Relaxed structures from a DFT study of Ge at the coincidence interface of Ru(0001) with Al-terminated α-Al2O3(0001)

They can include metastable forms and reference structures, such as a clean host or a free molecule. Learned potentials proposed many of the starting structures, and made any amorphous part.

A periodic cell (Al32GeO48Ru83), relaxed in r2SCAN with the first 28 atoms held:
164
Lattice="8.113 4.684 0 -8.113 4.684 0 0 0 24.559" pbc="T T T"
O 1.325 0.843 20.121
O 0.068 3.117 20.121
O 2.665 3.068 20.121
O -2.732 3.185 20.121
O 5.381 3.185 20.121
O -1.391 5.41 20.121
O 6.722 5.41 20.121
O -3.988 5.459 20.121
O 1.325 5.527 20.121
O 4.125 5.459 20.121
O 0.068 7.801 20.121
O 2.665 7.752 20.121
Al -1.352 2.343 20.735
Al -5.408 4.685 20.735
Al 2.705 4.685 20.735
Al -1.352 7.027 20.735
Ru 0.008 1.559 23.191
Ru 2.704 1.57 23.191
Ru -4.048 3.901 23.191
Ru -1.353 3.912 23.191
Ru 1.346 3.899 23.191
Ru 4.064 3.901 23.191
Ru 6.76 3.912 23.191
Ru -2.71 6.241 23.191
Ru 0.008 6.243 23.191
Ru 5.403 6.241 23.191
Ru 2.704 6.254 23.191
Ru 1.346 8.583 23.191
Ru 0 0 0.69
Ru -4.056 2.344 0.69
Ru -1.352 2.343 0.661
Ru 1.352 2.346 0.693
Ru 4.057 2.343 0.691
Ru -5.409 4.684 0.661
Ru -2.705 4.686 0.696
Ru 0.002 4.684 0.688
Ru 2.703 4.684 0.658
Ru 5.41 4.685 0.697
Ru -1.353 7.027 0.661
Ru 1.353 7.027 0.697
Ru -2.706 1.562 2.812
Ru -0.002 1.562 2.808
Ru 2.704 1.564 2.808
Ru -4.058 3.902 2.813
Ru -1.353 3.903 2.808
Ru 1.349 3.903 2.827
Ru 4.054 3.901 2.808
Ru 6.76 3.904 2.813
Ru -2.708 6.246 2.812
Ru 0 6.245 2.809
Ru 2.702 6.246 2.809
Ru 1.35 8.586 2.812
Ru -4.055 2.344 4.944
Ru -5.409 4.682 4.947
Ru -0.003 4.686 4.95
Ru 2.704 4.685 4.949
Ru -1.355 7.029 4.947
Ru -0.001 9.366 4.945
Ru -1.353 2.343 4.955
Ru 1.352 2.341 4.955
Ru 4.055 2.343 4.955
Ru -2.709 4.685 4.953
Ru 5.411 4.686 4.952
Ru 1.352 7.027 4.962
Ru -0.019 1.55 7.073
Ru -2.706 1.565 7.099
Ru -4.059 3.901 7.089
Ru -1.367 3.894 7.075
Ru 1.346 3.907 7.086
Ru 4.07 3.892 7.072
Ru 6.76 3.905 7.089
Ru -5.393 6.238 7.071
Ru -2.711 6.248 7.098
Ru -0.001 6.26 7.073
Ru 2.704 6.265 7.072
Ru 1.347 8.586 7.1
Ru 1.351 2.322 9.14
Ru 2.722 4.697 9.141
Ru -4.057 2.347 9.243
Ru -1.346 2.346 9.236
Ru 4.05 2.346 9.245
Ru -5.41 4.683 9.226
Ru -2.71 4.685 9.225
Ru -0.024 4.698 9.163
Ru 5.41 4.687 9.225
Ru 8.11 4.683 9.243
Ru -1.355 7.032 9.226
Ru 1.352 7.019 9.235
Ge 1.385 3.886 11.159
Ru -2.642 1.529 11.283
Ru 2.65 1.538 11.286
Ru 0.012 1.637 11.291
Ru -1.413 3.881 11.292
Ru 6.689 3.88 11.28
Ru -4.065 3.978 11.28
Ru 4.063 3.96 11.287
Ru -2.657 6.214 11.276
Ru 2.642 6.202 11.29
Ru -0.001 6.305 11.293
Ru 1.408 8.541 11.284
Al 4.055 2.34 13.288
Al 0.015 4.67 13.302
Al 8.112 4.683 13.277
Al 4.053 7.024 13.279
O 2.572 1.532 13.589
O 0.031 1.685 13.593
O -1.477 3.864 13.586
O 6.633 3.865 13.583
O -4.027 4.03 13.584
O 4.078 4.029 13.594
O -2.608 6.151 13.581
O 2.578 6.204 13.597
O 5.502 6.15 13.58
O 0.036 6.367 13.586
O 1.446 8.494 13.585
O 1.408 3.815 13.742
Al -1.354 2.337 14.578
Al -5.411 4.689 14.573
Al 2.701 4.683 14.605
Al -1.349 7.023 14.571
Al -2.705 4.682 14.835
Al 5.407 4.68 14.837
Al 1.357 7.025 14.847
Al 1.349 2.355 14.871
O -1.343 0.869 15.74
O -2.634 3.064 15.736
O -5.395 3.224 15.745
O -6.682 5.407 15.75
O -4.143 5.43 15.739
O 3.976 5.429 15.748
O -1.336 5.557 15.739
O -2.624 7.744 15.742
O -0.088 7.77 15.74
O -0.11 3.069 15.781
O 2.727 3.219 15.783
O 1.441 5.428 15.786
Al -4.054 2.343 16.699
Al 0.001 4.686 16.706
Al 8.111 4.683 16.699
Al -4.051 7.025 16.706
Al -1.345 2.346 17.192
Al -5.409 4.684 17.19
Al 2.705 4.682 17.203
Al -1.351 7.027 17.189
O -4.034 3.795 17.95
O 6.846 3.976 17.95
O -2.808 6.282 17.95
O 1.246 8.622 17.95
O 0.022 1.447 17.955
O 2.792 1.632 17.956
O 4.084 3.795 17.96
O 1.245 3.94 17.961
O -1.27 3.981 17.956
O 0.019 6.137 17.955
O 2.795 6.321 17.958
O 5.308 6.285 17.95
Al 1.353 2.341 19.024
Al -2.704 4.684 19.022
Al 5.41 4.685 19.022
Al 1.353 7.027 19.022
Al 0.001 0.001 19.277
Al -4.056 2.343 19.277
Al 4.057 2.343 19.28
Al 0 4.685 19.28

A periodic cell (Al32GeO48Ru83), relaxed in r2SCAN with the first 28 atoms held:
164
Lattice="8.113 4.684 0 -8.113 4.684 0 0 0 24.559" pbc="T T T"
O 1.325 0.843 20.121
O 0.068 3.117 20.121
O 2.665 3.068 20.121
O -2.732 3.185 20.121
O 5.381 3.185 20.121
O -1.391 5.41 20.121
O 6.722 5.41 20.121
O -3.988 5.459 20.121
O 1.325 5.527 20.121
O 4.125 5.459 20.121
O 0.068 7.801 20.121
O 2.665 7.752 20.121
Al -1.352 2.343 20.735
Al -5.408 4.685 20.735
Al 2.705 4.685 20.735
Al -1.352 7.027 20.735
Ru 0.008 1.559 23.191
Ru 2.704 1.57 23.191
Ru -4.048 3.901 23.191
Ru -1.353 3.912 23.191
Ru 1.346 3.899 23.191
Ru 4.064 3.901 23.191
Ru 6.76 3.912 23.191
Ru -2.71 6.241 23.191
Ru 0.008 6.243 23.191
Ru 5.403 6.241 23.191
Ru 2.704 6.254 23.191
Ru 1.346 8.583 23.191
Ru 0.002 0.001 0.69
Ru -4.055 2.343 0.695
Ru -1.351 2.344 0.66
Ru 1.354 2.343 0.707
Ru 4.056 2.344 0.69
Ru -5.409 4.686 0.66
Ru -2.701 4.684 0.698
Ru 0.001 4.684 0.69
Ru 2.705 4.684 0.66
Ru 5.408 4.684 0.698
Ru -1.351 7.027 0.666
Ru 1.353 7.029 0.698
Ru -2.705 1.562 2.813
Ru 0 1.56 2.82
Ru 2.704 1.563 2.82
Ru -6.763 3.906 2.822
Ru -4.057 3.903 2.813
Ru -1.35 3.904 2.822
Ru 1.349 3.903 2.82
Ru 4.054 3.901 2.822
Ru 6.76 3.906 2.813
Ru -2.707 6.244 2.813
Ru 0.001 6.244 2.813
Ru 2.703 6.246 2.813
Ru -4.057 2.342 4.946
Ru -1.353 7.027 4.949
Ru -1.357 2.342 4.951
Ru 1.352 2.342 4.984
Ru -5.407 4.682 4.951
Ru -2.704 4.685 4.959
Ru -0.002 4.688 4.95
Ru 2.706 4.688 4.951
Ru 5.409 4.685 4.958
Ru -4.052 7.026 4.951
Ru 1.353 7.026 4.959
Ru -0.003 9.364 4.951
Ru 0.003 1.559 7.075
Ru 2.703 1.566 7.076
Ru -4.054 3.901 7.092
Ru -1.359 3.909 7.088
Ru 1.348 3.901 7.076
Ru 4.064 3.906 7.089
Ru 6.757 3.904 7.092
Ru -2.705 6.243 7.092
Ru 0.001 6.247 7.092
Ru 2.703 6.249 7.092
Ru 5.404 6.243 7.092
Ru 1.35 8.579 7.088
Ru -4.057 2.342 9.248
Ru -1.37 2.36 9.225
Ru 4.073 2.362 9.242
Ru -5.415 4.662 9.226
Ru -2.708 4.686 9.226
Ru -0.026 4.688 9.241
Ru 2.727 4.691 9.226
Ru 5.411 4.687 9.227
Ru -1.352 7.026 9.234
Ru 1.354 7.023 9.226
Ru 0.008 9.342 9.241
Ge 1.351 2.341 9.257
Ru -2.638 1.526 11.28
Ru -0.012 1.597 11.292
Ru -1.413 3.873 11.286
Ru 1.39 3.897 11.293
Ru 6.703 3.877 11.28
Ru -4.058 3.98 11.28
Ru 4.061 3.972 11.286
Ru -5.434 6.217 11.294
Ru -2.654 6.209 11.278
Ru 2.64 6.208 11.281
Ru 0.008 6.307 11.277
Ru 1.409 8.551 11.286
Al -0.003 0.014 13.279
Al -4.056 2.343 13.272
Al 0.014 4.681 13.28
Al -4.066 7.017 13.279
O 2.57 1.53 13.612
O 0.041 1.695 13.612
O 1.448 3.802 13.612
O -1.474 3.871 13.583
O 6.637 3.87 13.588
O -4.025 4.03 13.592
O 4.09 4.026 13.583
O -2.612 6.155 13.588
O 2.58 6.209 13.592
O 5.503 6.156 13.592
O 0.034 6.37 13.588
O 1.442 8.498 13.583
Al -1.35 2.345 14.577
Al -5.411 4.684 14.578
Al 2.706 4.682 14.578
Al -1.351 7.026 14.571
Al 1.353 2.342 14.849
Al -2.705 4.686 14.838
Al 5.411 4.685 14.838
Al 1.352 7.025 14.838
O -1.342 0.877 15.748
O -2.627 3.067 15.744
O -5.398 3.218 15.744
O -4.144 5.426 15.748
O 1.431 5.409 15.748
O 3.97 5.426 15.744
O -1.34 5.561 15.744
O -2.626 7.749 15.744
O -0.089 7.769 15.744
O -0.092 3.086 15.756
O 2.719 3.222 15.756
O -6.681 5.404 15.756
Al -4.056 2.342 16.697
Al 0 4.686 16.7
Al 8.112 4.683 16.7
Al -4.054 7.026 16.7
Al -1.35 2.344 17.19
Al -5.41 4.686 17.19
Al 2.705 4.682 17.19
Al -1.352 7.027 17.188
O 0.022 1.451 17.954
O 2.79 1.636 17.954
O -4.036 3.794 17.951
O 4.08 3.794 17.953
O 1.246 3.941 17.954
O -1.268 3.979 17.953
O 6.846 3.977 17.951
O 0.021 6.136 17.951
O -2.809 6.283 17.951
O 2.79 6.319 17.951
O 5.304 6.284 17.951
O 1.246 8.623 17.953
Al 1.353 2.343 19.021
Al -2.704 4.685 19.021
Al 5.41 4.685 19.021
Al 1.353 7.026 19.021
Al 0.001 0.001 19.277
Al -4.056 2.343 19.276
Al 4.057 2.343 19.277
Al 0.001 4.685 19.277

A periodic cell (Al32GeO48Ru83), relaxed in r2SCAN with the first 28 atoms held:
164
Lattice="8.113 4.684 0 -8.113 4.684 0 0 0 24.559" pbc="T T T"
O 1.325 0.843 20.121
O 0.068 3.117 20.121
O 2.665 3.068 20.121
O -2.732 3.185 20.121
O 5.381 3.185 20.121
O -1.391 5.41 20.121
O 6.722 5.41 20.121
O -3.988 5.459 20.121
O 1.325 5.527 20.121
O 4.125 5.459 20.121
O 0.068 7.801 20.121
O 2.665 7.752 20.121
Al -1.352 2.343 20.735
Al -5.408 4.685 20.735
Al 2.705 4.685 20.735
Al -1.352 7.027 20.735
Ru 0.008 1.559 23.191
Ru 2.704 1.57 23.191
Ru -4.048 3.901 23.191
Ru -1.353 3.912 23.191
Ru 1.346 3.899 23.191
Ru 4.064 3.901 23.191
Ru 6.76 3.912 23.191
Ru -2.71 6.241 23.191
Ru 0.008 6.243 23.191
Ru 5.403 6.241 23.191
Ru 2.704 6.254 23.191
Ru 1.346 8.583 23.191
Ru 0 0.001 0.69
Ru -4.055 2.344 0.69
Ru -1.351 2.343 0.667
Ru 1.352 2.344 0.696
Ru 4.058 2.343 0.694
Ru -5.406 4.684 0.662
Ru -2.704 4.684 0.695
Ru 0.001 4.684 0.69
Ru 2.703 4.684 0.662
Ru 5.411 4.685 0.696
Ru -1.352 7.029 0.662
Ru 1.353 7.027 0.701
Ru -2.706 1.561 2.819
Ru 0 1.56 2.82
Ru 2.703 1.563 2.812
Ru -6.763 3.904 2.813
Ru -4.053 3.901 2.822
Ru -1.353 3.904 2.819
Ru 1.348 3.901 2.822
Ru 4.057 3.903 2.812
Ru 6.76 3.908 2.822
Ru -2.706 6.245 2.812
Ru 0 6.244 2.812
Ru 2.705 6.247 2.813
Ru 4.056 2.342 4.946
Ru 0.003 9.365 4.95
Ru -1.353 2.343 4.979
Ru 1.357 2.341 4.956
Ru -5.409 4.685 4.952
Ru -2.705 4.689 4.956
Ru 0.001 4.689 4.95
Ru 2.704 4.685 4.951
Ru 5.405 4.681 4.956
Ru -1.352 7.027 4.952
Ru 1.352 7.026 4.953
Ru 4.051 7.026 4.95
Ru -2.704 1.566 7.076
Ru -0.005 1.56 7.076
Ru -6.76 3.904 7.091
Ru -4.065 3.906 7.087
Ru -1.35 3.9 7.075
Ru 1.358 3.91 7.088
Ru 4.051 3.901 7.091
Ru -5.406 6.243 7.091
Ru -2.705 6.25 7.091
Ru -0.003 6.247 7.091
Ru 2.702 6.242 7.091
Ru -1.35 8.579 7.087
Ru 4.056 2.342 9.247
Ru -4.076 2.362 9.24
Ru 1.37 2.359 9.223
Ru -5.412 4.687 9.227
Ru -2.728 4.691 9.224
Ru 0.025 4.69 9.24
Ru 2.708 4.686 9.228
Ru 5.414 4.66 9.223
Ru -1.353 7.023 9.227
Ru 1.351 7.027 9.232
Ru -0.009 9.344 9.24
Ge -1.354 2.342 9.264
Ru 2.636 1.531 11.28
Ru 0.023 1.597 11.293
Ru -6.708 3.873 11.277
Ru -1.393 3.906 11.294
Ru 1.407 3.866 11.284
Ru 6.7 3.875 11.285
Ru -4.051 3.971 11.284
Ru 4.064 3.978 11.279
Ru -2.643 6.202 11.279
Ru 2.648 6.216 11.279
Ru 5.427 6.209 11.293
Ru 0.001 6.309 11.277
Al 0.004 0.014 13.28
Al 4.057 2.343 13.271
Al -0.012 4.682 13.28
Al 4.066 7.017 13.28
O 2.579 1.53 13.593
O 0.03 1.696 13.61
O 1.444 3.816 13.582
O -1.482 3.862 13.61
O 6.639 3.869 13.582
O -4.025 4.027 13.582
O 4.092 4.03 13.593
O -2.613 6.153 13.593
O 2.581 6.213 13.588
O 5.511 6.154 13.61
O 0.033 6.37 13.588
O 1.443 8.498 13.588
Al -1.352 2.343 14.589
Al -5.408 4.684 14.573
Al 2.704 4.685 14.573
Al -1.351 7.027 14.573
Al 1.351 2.343 14.841
Al -2.703 4.683 14.841
Al 5.41 4.687 14.841
Al 1.352 7.027 14.835
O -5.396 3.219 15.743
O 2.714 3.22 15.745
O -6.681 5.406 15.748
O -4.145 5.426 15.745
O 1.429 5.407 15.743
O 3.966 5.426 15.748
O -1.34 5.564 15.748
O -2.625 7.75 15.744
O -0.088 7.77 15.743
O -1.341 0.876 15.756
O -2.628 3.067 15.756
O -0.087 3.085 15.756
Al 0.001 0 16.7
Al -4.057 2.343 16.7
Al 4.057 2.343 16.696
Al 0.001 4.686 16.7
Al -1.352 2.343 17.195
Al -5.409 4.685 17.188
Al 2.705 4.685 17.188
Al -1.352 7.026 17.188
O 0.023 1.451 17.954
O 2.79 1.636 17.95
O -4.036 3.794 17.952
O 4.079 3.793 17.95
O 1.248 3.942 17.952
O -1.267 3.979 17.954
O 6.846 3.976 17.952
O 0.022 6.137 17.951
O -2.81 6.283 17.95
O 2.789 6.32 17.951
O 5.302 6.282 17.954
O 1.247 8.624 17.951
Al 1.353 2.343 19.021
Al -2.704 4.685 19.021
Al 5.409 4.684 19.021
Al 1.353 7.027 19.021
Al 0.001 0.001 19.278
Al -4.056 2.343 19.277
Al 4.057 2.343 19.276
Al 0.001 4.685 19.278

A periodic cell (Al32GeO48Ru83), relaxed in r2SCAN with the first 28 atoms held:
164
Lattice="8.113 4.684 0 -8.113 4.684 0 0 0 24.559" pbc="T T T"
O 1.325 0.843 20.121
O 0.068 3.117 20.121
O 2.665 3.068 20.121
O -2.732 3.185 20.121
O 5.381 3.185 20.121
O -1.391 5.41 20.121
O 6.722 5.41 20.121
O -3.988 5.459 20.121
O 1.325 5.527 20.121
O 4.125 5.459 20.121
O 0.068 7.801 20.121
O 2.665 7.752 20.121
Al -1.352 2.343 20.735
Al -5.408 4.685 20.735
Al 2.705 4.685 20.735
Al -1.352 7.027 20.735
Ru 0.008 1.559 23.191
Ru 2.704 1.57 23.191
Ru -4.048 3.901 23.191
Ru -1.353 3.912 23.191
Ru 1.346 3.899 23.191
Ru 4.064 3.901 23.191
Ru 6.76 3.912 23.191
Ru -2.71 6.241 23.191
Ru 0.008 6.243 23.191
Ru 5.403 6.241 23.191
Ru 2.704 6.254 23.191
Ru 1.346 8.583 23.191
Ru 0.001 0.001 0.703
Ru -4.054 2.341 0.693
Ru -1.351 2.341 0.661
Ru 1.353 2.341 0.697
Ru 4.056 2.342 0.693
Ru -5.41 4.685 0.661
Ru -2.703 4.685 0.703
Ru 0.001 4.687 0.693
Ru 2.705 4.685 0.667
Ru 5.41 4.685 0.697
Ru -1.35 7.027 0.661
Ru 1.352 7.027 0.697
Ru 0.001 1.56 2.823
Ru 2.701 1.561 2.824
Ru -4.058 3.902 2.814
Ru -1.352 3.903 2.814
Ru 1.349 3.902 2.814
Ru 4.058 3.901 2.814
Ru 6.76 3.905 2.823
Ru -2.705 6.246 2.814
Ru 0.001 6.248 2.825
Ru 2.704 6.248 2.814
Ru 5.41 6.242 2.825
Ru 1.35 8.586 2.823
Ru 2.704 4.684 4.949
Ru 0 0 4.983
Ru -4.056 2.342 4.953
Ru -1.351 2.345 4.953
Ru 1.351 2.347 4.96
Ru 4.056 2.341 4.952
Ru -5.406 4.681 4.954
Ru -2.704 4.684 4.954
Ru 0 4.684 4.953
Ru 5.404 4.681 4.96
Ru -1.356 7.024 4.954
Ru 1.356 7.024 4.959
Ru 0 1.547 7.086
Ru -2.714 1.567 7.09
Ru 2.713 1.566 7.09
Ru -4.053 3.895 7.092
Ru -1.349 3.909 7.092
Ru 1.347 3.91 7.092
Ru 4.05 3.895 7.092
Ru 6.77 3.91 7.085
Ru -2.714 6.244 7.092
Ru -0.001 6.233 7.089
Ru 2.712 6.244 7.092
Ru 1.339 8.592 7.086
Ru -4.059 2.343 9.243
Ru 4.058 2.342 9.244
Ru -1.374 2.351 9.227
Ru 1.376 2.352 9.226
Ru -5.389 4.699 9.227
Ru -2.704 4.684 9.231
Ru -0.001 4.681 9.243
Ru 2.704 4.684 9.233
Ru 5.389 4.699 9.226
Ru -1.349 7.002 9.226
Ru 1.349 7.001 9.226
Ge 8.112 4.683 9.363
Ru 2.635 1.526 11.29
Ru 0.003 1.681 11.318
Ru 6.656 3.846 11.318
Ru -1.407 3.873 11.279
Ru 1.403 3.868 11.279
Ru -4.054 3.965 11.278
Ru 4.062 3.966 11.278
Ru -2.651 6.213 11.278
Ru 2.647 6.219 11.28
Ru 5.474 6.203 11.29
Ru 0.004 6.323 11.29
Ru 1.454 8.524 11.318
Al 0 0 13.224
Al -4.056 2.343 13.277
Al 4.057 2.342 13.277
Al 0 4.684 13.277
O 2.578 1.525 13.584
O 0.034 1.68 13.597
O 1.445 3.811 13.591
O -1.478 3.867 13.589
O 6.641 3.873 13.598
O -4.024 4.031 13.59
O 4.091 4.03 13.591
O -2.61 6.154 13.59
O 2.578 6.211 13.59
O 5.504 6.154 13.584
O 0.033 6.374 13.584
O 1.439 8.499 13.598
Al -1.35 2.34 14.575
Al -5.411 4.684 14.575
Al 2.705 4.684 14.575
Al -1.351 7.029 14.576
Al 1.351 2.34 14.84
Al -2.704 4.684 14.838
Al 5.412 4.684 14.84
Al 1.351 7.029 14.84
O -2.628 3.065 15.742
O -0.089 3.085 15.746
O -5.397 3.219 15.745
O 2.716 3.218 15.743
O -4.145 5.428 15.742
O 1.429 5.407 15.744
O 3.969 5.427 15.744
O -1.339 5.56 15.742
O -2.626 7.749 15.745
O -1.344 0.88 15.751
O -6.679 5.409 15.751
O -0.09 7.764 15.751
Al 0.001 0 16.695
Al -4.056 2.343 16.698
Al 4.058 2.342 16.698
Al 0 4.684 16.698
Al -1.351 2.341 17.19
Al -5.409 4.686 17.19
Al 2.705 4.685 17.19
Al -1.35 7.027 17.19
O 1.247 3.94 17.95
O -1.268 3.977 17.95
O -2.809 6.282 17.95
O 0.023 1.452 17.951
O 2.791 1.636 17.952
O -4.035 3.794 17.95
O 4.079 3.794 17.95
O 6.846 3.978 17.951
O 0.022 6.134 17.951
O 2.789 6.319 17.95
O 5.302 6.283 17.951
O 1.246 8.624 17.951
Al 1.352 2.343 19.022
Al -2.704 4.685 19.021
Al 5.409 4.685 19.022
Al 1.353 7.027 19.022
Al 0.001 0.001 19.276
Al -4.056 2.343 19.277
Al 4.057 2.343 19.277
Al 0.001 4.685 19.277

A slab (Al32GeO48Ru83), relaxed in r2SCAN with the first 28 atoms held:
164
Lattice="8.113 4.684 0 -8.113 4.684 0 0 0 35.43" pbc="T T F"
O 1.324 0.843 13.208
O 0.068 3.117 13.208
O 2.665 3.068 13.208
O -2.732 3.185 13.208
O 5.381 3.185 13.208
O -1.392 5.41 13.208
O 6.721 5.41 13.208
O -3.989 5.459 13.208
O 1.324 5.527 13.208
O 4.124 5.459 13.208
O 0.068 7.801 13.208
O 2.665 7.752 13.208
Al -1.352 2.343 13.822
Al -5.409 4.685 13.822
Al 2.704 4.685 13.822
Al -1.352 7.027 13.822
Ru 0.008 1.559 16.278
Ru 2.703 1.57 16.278
Ru -4.049 3.901 16.278
Ru -1.353 3.912 16.278
Ru 1.346 3.899 16.278
Ru 4.064 3.901 16.278
Ru 6.76 3.912 16.278
Ru -2.711 6.241 16.278
Ru 0.008 6.243 16.278
Ru 5.402 6.241 16.278
Ru 2.703 6.254 16.278
Ru 1.346 8.583 16.278
Al 0 0.001 6.501
Al -4.056 2.343 6.501
Al 4.057 2.343 6.501
Al 0 4.685 6.501
O 2.595 1.543 6.692
O 0.039 1.667 6.692
O 1.423 3.818 6.692
O -1.462 3.885 6.692
O 6.651 3.885 6.692
O -4.018 4.009 6.692
O 4.095 4.009 6.692
O -2.633 6.16 6.692
O 2.595 6.228 6.692
O 5.48 6.16 6.692
O 0.039 6.351 6.692
O 1.423 8.502 6.692
Al -1.352 2.343 7.596
Al -5.409 4.685 7.596
Al 2.704 4.685 7.596
Al -1.352 7.027 7.596
Al 1.352 2.343 7.854
Al -2.704 4.685 7.854
Al 5.409 4.685 7.854
Al 1.352 7.027 7.854
O -1.35 0.883 8.86
O -2.617 3.071 8.86
O -0.089 3.074 8.86
O -5.407 3.225 8.86
O 2.706 3.225 8.86
O -6.673 5.413 8.86
O -4.145 5.416 8.86
O 1.44 5.413 8.86
O 3.968 5.416 8.86
O -1.35 5.567 8.86
O -2.617 7.755 8.86
O -0.089 7.758 8.86
Al 0 0.001 9.743
Al -4.056 2.343 9.743
Al 4.057 2.343 9.743
Al 0 4.685 9.743
Al -1.352 2.343 10.195
Al -5.409 4.685 10.195
Al 2.704 4.685 10.195
Al -1.352 7.027 10.195
O 0.01 1.455 11.06
O 2.792 1.625 11.06
O -4.046 3.797 11.06
O 4.067 3.797 11.06
O 1.254 3.949 11.06
O -1.264 3.967 11.06
O 6.849 3.967 11.06
O 0.01 6.139 11.06
O -2.802 6.291 11.06
O 2.792 6.309 11.06
O 5.311 6.291 11.06
O 1.254 8.633 11.06
Al 1.352 2.343 12.045
Al -2.704 4.685 12.045
Al 5.409 4.685 12.045
Al 1.352 7.027 12.045
Al 0 0.001 12.316
Al -4.056 2.343 12.316
Al 4.057 2.343 12.317
Al 0 4.685 12.317
Ru -4.053 2.343 18.332
Ru -1.35 2.343 18.306
Ru 1.355 2.346 18.329
Ru 4.058 2.344 18.331
Ru -8.11 4.685 18.332
Ru -5.407 4.685 18.306
Ru -2.702 4.686 18.335
Ru 0.005 4.684 18.326
Ru 2.704 4.684 18.302
Ru 5.412 4.686 18.335
Ru -1.35 7.027 18.306
Ru 1.355 7.027 18.335
Ru -2.699 1.563 20.461
Ru 0.003 1.564 20.458
Ru 2.708 1.563 20.458
Ru -6.757 3.902 20.461
Ru -4.053 3.904 20.459
Ru -1.347 3.903 20.458
Ru 1.355 3.904 20.477
Ru 4.059 3.903 20.458
Ru 6.764 3.905 20.459
Ru -2.703 6.247 20.461
Ru 0.005 6.246 20.458
Ru 2.707 6.246 20.458
Ru -4.049 2.345 22.598
Ru -1.346 2.343 22.609
Ru 1.359 2.344 22.6
Ru -8.108 4.684 22.598
Ru -5.401 4.685 22.595
Ru -2.7 4.686 22.599
Ru 0.007 4.686 22.599
Ru 2.71 4.685 22.595
Ru 5.417 4.686 22.599
Ru -4.05 7.028 22.613
Ru -1.346 7.029 22.595
Ru 1.359 7.028 22.614
Ru -2.694 1.564 24.748
Ru 0.006 1.561 24.733
Ru -6.753 3.903 24.748
Ru -4.048 3.905 24.735
Ru -1.347 3.905 24.733
Ru 1.361 3.906 24.747
Ru 4.067 3.906 24.733
Ru -5.4 6.245 24.732
Ru -2.698 6.248 24.748
Ru 0.006 6.248 24.732
Ru 2.714 6.249 24.733
Ru -1.344 8.59 24.735
Ru 1.363 2.349 26.839
Ru 0.014 4.686 26.839
Ru 2.712 4.685 26.837
Ru 0.009 0.004 26.878
Ru -4.047 2.348 26.879
Ru -1.339 2.346 26.876
Ru 4.064 2.347 26.877
Ru -5.395 4.689 26.877
Ru -2.694 4.684 26.878
Ru 5.421 4.684 26.88
Ru -1.339 7.031 26.877
Ru 1.363 7.026 26.877
Ru 0.002 1.533 28.933
Ru -2.688 1.567 28.926
Ru -6.75 3.898 28.925
Ru -4.045 3.907 28.918
Ru -1.373 3.914 28.933
Ru 4.099 3.914 28.933
Ru -5.391 6.219 28.932
Ru -2.7 6.252 28.925
Ru -0.01 6.269 28.932
Ru 2.738 6.272 28.933
Ru -1.34 8.59 28.918
Ge 1.363 3.906 29.077
